Calculated properties

## BaAgI3 (C2/m), (001) surface, 10.2 Å film
optB88-vdW results
remark: doubtful: it includes the strain energy of another functional's geometry
surface energy: 0.30 J/m²

## orthorhombic InSc2Mg (Pmmm, No. 47), (110)-oriented surface, 7.7 Å thick film
hybrid DFT (HSE06) results
remark: doubtful: it includes the strain energy of another functional's geometry
surface energy: 1.16 J/m²

## CaY2Au3 (P4/mmm), (110) surface, 10.1 Å film
optB88-vdW results
remark: doubtful: it includes the strain energy of another functional's geometry
surface energy: 1.02 J/m²

## orthorhombic BiAu2Sr2 (Cmmm, No. 65), (110)-oriented surface, 9.0 Å thick film
PET-OMat-S (machine-learned potential) results
surface energy: 0.62 J/m²

## rhombohedral ZnAg2La (R-3m, No. 166), (10-10)-oriented surface, 7.9 Å thick film
r2SCAN+SOC results
remark: doubtful: it includes the strain energy of another functional's geometry
surface energy: 0.86 J/m²

## Pt2NiAl4 (R-3m), (10-10) surface, 4.8 Å film
DFT (LDA) results
remark: doubtful: it includes the strain energy of another functional's geometry
surface energy: 2.01 J/m²

## ZnSb2 (P21/c), (001) surface, 8.6 Å film
DFT-PBEsol results
surface energy: 0.43 J/m²

## tetragonal Al4CuNi2Pt (P4mm, No. 99), (110)-oriented surface, 4.1 Å thick film
DFT (r2SCAN) results
surface energy: 1.47 J/m²

## Y2Ni3Cu (P63/mmc), (10-10) surface, 4.4 Å film
PET-OMat-S (machine-learned potential) results
surface energy: 1.17 J/m²

## hexagonal CuKTe (P-6m2, No. 187), (11-20)-oriented surface, 15.4 Å thick film
DFT-PBEsol results
surface energy: 0.40 J/m²

## Y3NiIn3Sn2 (P-62m), (10-10) surface, 13.0 Å film
SevenNet-0 (machine-learned potential) results
surface energy: 0.75 J/m²

## AlB2-type chromium diboride, (11-20)-oriented surface, 7.4 Å thick film
DFT-PBEsol results
surface energy: 2.82 J/m²

## monoclinic tungsten diphosphide, (010)-oriented surface, 4.7 Å thick film
DFT-PBEsol results
surface energy: 2.12 J/m²

## orthorhombic Co6TaTi5 (Cmmm, No. 65), (010)-oriented surface, 12.5 Å thick film
EAM (force field) results
surface energy: 1.63 J/m²

## cubic caesium hexachlororuthenate(IV) (Fm-3m, No. 225), (110)-oriented surface, 7.2 Å thick film
DFT (r2SCAN) results
remark: doubtful: the reference from which the result counts may be unsound
surface energy: 0.10 J/m²

## tetragonal HgAg2GeTe4 (I-42m, No. 121), (100)-oriented surface, 15.8 Å thick film
PET-OMAD-S+D3(BJ) (machine-learned potential) results
surface energy: 0.62 J/m²